First-principles data

AgNiIn (I4mm) by DFT (PBEsol) => formation energy 0.01 eV per atom
ordered Hf0.25Ti0.75O2 (C222), vanadium incorporated on the Ti sublattice (site 1 of 2), 1 in 9 by DFT (r2SCAN) => net spin moment of the cell 1 μB, largest spin moment on one atom 0.776 μB
VNbSe4 (P-6m2), neutral Nb vacancy, 24-atom cell by DFT (PBE) => density of states within about 0.4 eV of the Fermi level 0.507 states/eV per atom, spin polarisation near the Fermi level -13.95 %, net spin moment of the cell 3.219 μB, largest spin moment on one atom 1.070 μB
In2AlPAs2 (010) (Cm), 6.2 Å film by hybrid DFT (HSE06) => ionization energy 5.60 eV
Ti2CO (11-20) (R-3m), 9.0 Å film by DFT (PBEsol) => mean distance to the nearest neighbour 2.055 Å, distance between the film's outermost nuclei 7.600 Å, shortest distance between two atoms 2.008 Å
Hf4SeS7, sheet by hybrid DFT (HSE06) => electron affinity 4.93 eV
tetragonal germanium dioxide (001), 4.4 Å film by DFT (PBE) => mean distance to the nearest neighbour 1.812 Å, distance between the film's outermost nuclei 3.277 Å, shortest distance between two atoms 1.791 Å
Mo4Se5STe2, sheet by DFT (r2SCAN) (remark: doubtful) => ionization energy 5.34 eV
titanium diselenide (TiSe2), nanosheet by DFT (PBE) => electron affinity 5.57 eV
TiHfCN (110) (P4/mmm), 6.8 Å film by DFT-LDA => work function 3.35 eV
NaLiCdSiO4 (Pmm2) by DFT (PBEsol) (remark: doubtful) => hole mass (harmonic mean over directions) 1.404 m_e
cubic Na3SbSe4 (I-43m), (001) surface, 18.5 Å film by r²SCAN+D4 (remark: doubtful: it includes the strain energy of another functional's geometry) => surface energy 0.30 J/m²
ordered In0.5Ga0.5AlO3 (Cm) by revPBE (remark: doubtful: the cell and its end members may not have kept one structure) => energy of mixing from GaAlO3 and InAlO3 in the Cm structure -20.46 meV/atom
beta-tungsten disilicide by hybrid DFT (HSE06) => theoretical widest gap near the Fermi level 0.504 eV, theoretical gap between filled and empty levels 0.504 eV; vs expt.: WSi2 (hexagonal, P6222): band gap = 0.4 eV (film, from temperature dependence of resistivity, resistivity versus temperature)
TaMoN2 (P-3m1) by DFT-LDA => density of states within about 0.4 eV of the Fermi level 0.388 states/eV per atom
rock-salt barium sulfide (110), 6.8 Å film by PBE+D3(BJ) => ionization energy 3.45 eV; vs expt.: BaS (cubic, Fm-3m): ionisation energy = 4.9 eV (298 K, photoelectric threshold)